Computed values

## CaIn₂ (P6₃/mmc, no. 194)
r2SCAN results
bulk modulus B: 46 GPa

## Mg₂B₂₄C (P4̄n2, no. 118)
r2SCAN results
bulk modulus B: 215 GPa

## SrPF (Cmcm, no. 63)
r2SCAN results
bulk modulus B: 60 GPa

## SrNiAlSi₂ (I4̄m2, no. 119)
r2SCAN results
bulk modulus B: 93 GPa